Computed values

At the PBEsol ΔSCF on r2SCAN+rVV10 geometries level, an I atom (bonded to Co and Si of the surface) of reacted TiI4 (split into I3Ti (on Co and Si) and I (on Co and Si)) on clean Si-Co-Si trilayer-terminated CoSi₂(111) (at a coverage of 0.91/nm²) (remark: its lab check passed, but had no case like this; other products may be lower) shows an I 3d5/2 core-level binding energy (CLBE, Fermi-level reference, aligned to one measured peak) of 619.54 eV.

At the r2SCAN ΔSCF on r2SCAN+rVV10 geometries level, an I atom (bonded to In; accepting an H bond from O; one of 3 alike) of intact adsorbed InI3 on α-cristobalite SiO2(101) with 4.9 single silanols per nm² (coverage 0.61 per nm²) (remark: its lab check passed, but had no case like this) shows an I 3d5/2 binding energy (referenced to the vacuum level of the adsorbate-free surface, calibrated to one measured line) of 625.51 eV.

At the RPBE ΔSCF on r2SCAN+rVV10 geometries level, an I atom (bonded to Ti, and to Ir of the surface) of intact adsorbed TiI4 on (2×2)-O_fcc/Ir(111) at θ_O = 0.25 (at a coverage of 0.98/nm²) (remark: its lab check passed, but had no case like this; at best metastable, as a reacted form is lower; a bond of the surface opens) shows an I 3d5/2 core-level binding energy (CLBE, Fermi-level reference, aligned to one measured peak) of 618.90 eV.

At the PBEsol ΔSCF on r2SCAN+rVV10 geometries level, an I atom (in I3Sn; bonded to Sn) of the adsorbed product of the step O-H* + SnI4 → O-SnI3* + HI on hydroxylated wurtzite ZnO(0001), with 5.6 bridging OH per nm² (coverage 0.92 per nm²) (remark: its lab check passed, but had no case like this; the slab has an unscreened polarization field; the slab's own field lowers the top's lines by roughly 0.2 eV against the substrate's; the product may have lower forms; less sure, as electrons probably drifted into a level that the hole pulls down) shows an I 3d5/2 binding energy (referenced to the vacuum level of the adsorbate-free surface, calibrated to one measured line) of 623.34 eV.

According to PBEsol ΔSCF on r2SCAN+rVV10 geometries, an I atom (bonded to Si, and to Zr of the surface; accepting 2 H bonds from O) of intact adsorbed SiH2I2 on hydroxylated monoclinic ZrO₂ (1̄11) facet with 4.5 μ-OH groups per nm² (at a coverage of 0.75/nm²) (remark: its lab check passed, but had no case like this; at best metastable, as a reacted form is lower; a bond of the surface opens) has an I 3d5/2 binding energy (referenced to the vacuum level of the adsorbate-free surface, calibrated to one measured line) of 623.71 eV.